Simulation summary

Sr2Si3O8 in P21 by G0W0 with the Bethe-Salpeter equation (from r2SCAN) => energy of the lowest direct exciton by G0W0 and the Bethe-Salpeter equation 7.01 eV, calculated binding energy of the exciton that the optical gap counts 0.80 eV
Ti3SnO8 in P2 by G0W0 with the Bethe-Salpeter equation (from r2SCAN) => energy of the lowest direct exciton by G0W0 and the Bethe-Salpeter equation 3.94 eV, calculated binding energy of the exciton that the optical gap counts 0.43 eV
BaTm2Se4 in Pnma by G0W0 with the Wannier-Mott model (from r2SCAN) => energy of the lowest direct exciton by G0W0 and the Bethe-Salpeter equation 2.67 eV
Sc3RhS6 in F222 by G0W0 with the Wannier-Mott model (from r2SCAN) (remark: with the binding by the Wannier-Mott model) => energy of the lowest direct exciton by G0W0 and the Bethe-Salpeter equation 2.03 eV
DyICl2 in C2/m by G0W0 with the Bethe-Salpeter equation (from r2SCAN) (remark: 4f levels left out) => energy of the lowest direct exciton by G0W0 and the Bethe-Salpeter equation 4.85 eV, calculated binding energy of the exciton that the optical gap counts 1.30 eV
Li3NdAs2 in P-3m1 by G0W0 with the Wannier-Mott model (from r2SCAN) (remark: with the binding by the Wannier-Mott model) => energy of the lowest direct exciton by G0W0 and the Bethe-Salpeter equation 1.65 eV
TiV2MoO10 in Pc by G0W0 with the Bethe-Salpeter equation (from r2SCAN) => energy of the lowest direct exciton by G0W0 and the Bethe-Salpeter equation 3.09 eV, calculated binding energy of the exciton that the optical gap counts 0.60 eV
MgSb2O6 in P321 by G0W0 with the Bethe-Salpeter equation (from r2SCAN) => energy of the lowest direct exciton by G0W0 and the Bethe-Salpeter equation 4.54 eV, calculated binding energy of the exciton that the optical gap counts 0.35 eV